- HfSiO₄ (I4₁/amd), P–H defect pair (P_Si–Hᵢ), charge 0, Cs symmetry: HSE06 at r2SCAN's lattice phosphorus–hydrogen bond distance in the defect center 1.387 Å